First-principles data

compound	symmetry	case	method	remark	result
HfZrPtS6	P3m1	neutral S vacancy (site 6 of 6), 36-atom cell, from the pure elements	r2SCAN+D3(BJ)	-	E_f 4.13 eV
ordered Sn0.5Ge0.5Te	R3m, No. 160	two-dimensional structure, number of layers: 1	rev-vdW-DF2	doubtful	E_vac − E_CBM 4.59 eV
Ag2CuInS4(100) surface	I-4, No. 82	d_slab = 11.2 Å	HSEsol	doubtful: it includes the strain energy of another functional's geometry	E_surf 0.17 J/m2
Ca3PbGe2O8	C2, No. 5	-	PBEsol0	-	bulk elastic modulus 98 GPa
Ti8Sn	I4/mmm, No. 139	neutral C in an interstitial position, 27-atom cell, Sn-rich growth conditions	r2SCAN+SOC	doubtful: it includes the strain energy of another functional's geometry	E_f -2.09 eV
CaPbHgO2Cl2	Cm, No. 8	-	MACE-MPA-0 (machine-learned potential)	-	volume 21.8 A^3/atom
Ca2Cu2AsSb	P-6m2	-	PBEsol	-	heat of formation -0.73 eV atom⁻¹
MgCdZn4O6(100) surface	C2/m, No. 12	d_slab = 13.0 Å	WC	-	E_vac − E_CBM 4.51 eV